DFT results

When the (010) surface of SrCaSnN (Cmcm) (ending in half a plane of Sr over Sn and, on the other side, ending in half a plane of Sr over N) is calculated with r²SCAN, the avg. surface energy γs is 0.89 J m-2 and the mean tensile surface stress τ (in-plane average) is 0.6 N/m. When the (0 0 1) face of LaAlGe (I4_1md) (terminated by Ge over La) is calculated with r²SCAN, the work function is 4.63 eV. We ran r²SCAN on aluminum dissolved at low concentration in L21 Rh2CuSn (remark: it replaces Cu; with a chemical potential of -0.35 eV for the replaced atom) and found that its solution energy relative to the elemental solute is -2.34 eV. When the (0 0 1) face of Ca2(Se2O5)(SeO3) (P-1) (terminated by O over SeO, from the bulk band edges) is calculated with HSE06, the ionization potential (IP) is 7.25 eV. We ran r2SCAN+U on a random substitutional alloy of SrMo0.25Ge0.75O3 (Pm-3m) and found that its cell volume per atom is 11.5 Å^3/atom. We ran HSE06 on Al replacing Mg (AlMg) in Mg2Cd3TeS4 (I-4m2) and found that its charge-state transition level (0/1+) referenced to the VBM is 1.73 eV and its charge-state transition level (0/1+) under the CBM is 0.04 eV. We ran r2SCAN with HSE06 band edges on an O-on-F antisite defect (OF) in Pr5Si2O8(SeO3)3F (P-1) (remark: 4f levels left out) and found that its charge-state transition level (0/1+) referenced to the VBM is 0.43 eV, its charge-state transition level (0/1+) under the CBM is 5.15 eV, its charge-state transition level (1-/0) referenced to the VBM is 1.31 eV and its charge-state transition level (1-/0) under the CBM is 4.27 eV. When the (0 0 1) face of HfTiO4 (P-1) (terminated by O over O and Hf, from the bulk band edges) is calculated with HSE06, the conduction band minimum below the vacuum level is 3.86 eV. We ran r²SCAN on the (0 0 1) face of Gd5Y11O24 (P1) (terminated by GdO3 over Gd2YO3, from the bulk band edges) and found that its conduction band minimum below the vacuum level is 0.52 eV. When N replacing O (NO) in RbZn2(HPO4)(PO4) (P-1) (2i position, fractional coordinates 0.43, 0.7, 0.55) is calculated with r2SCAN with HSE06 band edges, the unpaired-spin count for q = +1 is 0.00, the unpaired-spin count for q = 0 is 1 and the unpaired-spin count for q = -1 is 0.00. When the (0 1 0) face of DyP5 (P2_1/m) (terminated by DyP over P, from the bulk band edges) is calculated with r²SCAN (remark: 4f levels left out), the conduction band minimum below the vacuum level is 4.11 eV. We ran r²SCAN on the (1 -1 1) face of Zr3(AsO4)4(O2)2 (P-1) (terminated by O (out of 3 O) over 2 O (out of 3 O) and O) and found that its magnetization integrated within the sphere around each topmost O atom is 0.64 μ_B. When Ag2In2SiSe6 (Cc) is calculated with r2SCAN+rVV10, the formation energy relative to the convex hull is 0.0 meV atom⁻¹, the cohesive energy per atom is 3.49 eV per atom and the D_calc is 5.58 g/cc. In the lab, it shows a density of 5.5941 g/cm³ (monoclinic, calculated from X-ray cell). When the (100) surface of Sc5Rh4Si10 (P4/mbm) (ending in Si over Rh and ScSi2 and, on the other side, ending in Sc over Si) is calculated with r²SCAN, the avg. surface energy γs is 1.70 J m-2 and the mean tensile surface stress τ (in-plane average) is 1.3 N/m. When interstitial As in CuAu-ordered Ga2SbAs (P-4m2) is calculated with r2SCAN+rVV10 with HSE06 band edges, the unpaired-spin count for q = 0 is 1 and the unpaired-spin count for q = -1 is 0.00. We ran r²SCAN on the (1 0 3) face of Pr2BiO2 (I4/mmm) (terminated by O over Pr2Bi) and found that its mean tensile surface stress (τ11 + τ22)/2 is 1.5 N/m. We ran HSE06 on Mg on Sc's site in FrSc(SeO4)2 (P-3) (remark: further charges may be stable) and found that its charge-state transition level (0/1+) referenced to the VBM is 0.55 eV, its charge-state transition level (0/1+) under the CBM is 5.67 eV, its charge-state transition level (1-/0) referenced to the VBM is 0.99 eV and its charge-state transition level (1-/0) under the CBM is 5.22 eV. We ran HSE06 on a Si-on-P antisite defect (SiP) in pseudocubic Si3P4 (P-43m) and found that its charge-state transition level (0/1+) referenced to the VBM is 0.50 eV and its charge-state transition level (0/1+) under the CBM is 0.52 eV. When the (1 0 0) face of CsEuBr3 (Pnma) (terminated by 2 Br over Cs, from the bulk band edges) is calculated with r2SCAN+rVV10, the conduction band minimum below the vacuum level is 2.41 eV. We ran r²SCAN on the (001) surface of ScRhO3 (P21/c) (ending in half a plane of O over Sc, Sc, 2 O, 2 O, 4 Rh, 2 O, 2 O, Sc, Sc and 4 O) and found that its occupied surface-state energy relative to the VBM is 0.35 eV, its E_CBM − ESS (lowest unoccupied surface state) is 0.98 eV and its mean tensile surface stress (τ11 + τ22)/2 is 0.0 N/m. When F replacing S (FS) in LaBiCu2O2S2 (P4mm) (1b position, fractional coordinates 0.5, 0.5, 0.83, optimal growth conditions for forming the defect) is calculated with r2SCAN with HSE06 band edges, the defect formation energy at the valence band maximum (q = +1) is 0.59 eV, the defect formation energy at the valence band maximum (q = 0) is 2.01 eV and the defect formation energy at the valence band maximum (q = -1) is 3.80 eV. We ran r2SCAN+rVV10 with HSE06 band edges on a Sc monovacancy (VSc) in ScSbTe3 (Pnma) (growth conditions most conducive to defect formation) and found that its defect formation energy at the valence band maximum (q = +1) is 1.13 eV, its defect formation energy at the valence band maximum (q = 0) is 1.69 eV, its defect formation energy at the valence band maximum (q = -1) is 1.71 eV, its defect formation energy at the valence band maximum (q = -2) is 2.42 eV and its defect formation energy at the valence band maximum (q = -3) is 2.79 eV. We ran r²SCAN on a random substitutional alloy of CuAl0.375In0.625S2 (I-42d) and found that its average nearest-neighbor distance d(Al–S) is 2.28 angstrom and its average nearest-neighbor distance d(In–S) is 2.48 angstrom. We ran r2SCAN+rVV10 with HSE06 band edges on Ba vacancy in BaCuScTe2Se (Cmcm) (in the growth that favours it most) and found that its defect formation energy at the valence band maximum (q = 0) is 1.41 eV, its defect formation energy at the valence band maximum (q = -1) is 1.42 eV and its defect formation energy at the valence band maximum (q = -2) is 1.48 eV. We ran r2SCAN+U on the (001) surface of Fe2TeO6 (P42/mnm) (ending in FeO2 over TeO2) and found that its outward relaxation of surface O atoms relative to the slab center is 0.00 angstrom and its outward relaxation of surface Fe atoms relative to the slab center is -0.23 angstrom. When a C monovacancy (VC) in antifluorite Mg2C (growth conditions most conducive to defect formation) is calculated with r2SCAN with HSE06 band edges (remark: further charges may be stable), the E_form (EF at midgap) is 1.03 eV. We ran r²SCAN on the (1 0 0) face of KNd2CuS4 (Cmcm) (terminated by KNd2CuS4 over KNd2CuS4) (remark: 4f levels left out) and found that its mean tensile surface stress (τ11 + τ22)/2 is 0.1 N/m. We ran r2SCAN with HSE06 band edges on O vacancy in cotunnite HfO2 (Pnma) (site 4c at 0.48 0.25 0.84, in the growth that favours it most) (remark: further charges may be stable) and found that its E_form (EF at midgap) is -1.83 eV. When the (0001) surface of TiPdGe (P-62m) (ending in Pd3Ge2 over Ti3Ge) is calculated with r²SCAN, the work function is 4.85 eV. We ran r2SCAN with HSE06 band edges on S replacing P (SP) in arsenopyrite-type RhP2 (P2_1/c) (4e site at (0.34, 0.62, 0.13), most favorable growth conditions for the defect) (remark: further charges may be stable) and found that its defect formation energy at the valence band maximum (q = +1) is 0.12 eV and its defect formation energy at the valence band maximum (q = 0) is 0.91 eV. We ran HSE06 on Be replacing B (BeB) in Sr2CaBN3 (P4/mmm) and found that its charge-state transition level (1-/0) referenced to the VBM is 0.00 eV and its charge-state transition level (1-/0) under the CBM is 1.70 eV. We ran r2SCAN+rVV10 with HSE06 band edges on an interstitial Li atom (Li_i) in BiO(NO3) (Pcca) (μi fixed by the host's decomposition phases) (remark: further charges may be stable) and found that its defect formation energy at the valence band maximum (q = +1) is -1.27 eV and its defect formation energy at the valence band maximum (q = 0) is 2.01 eV.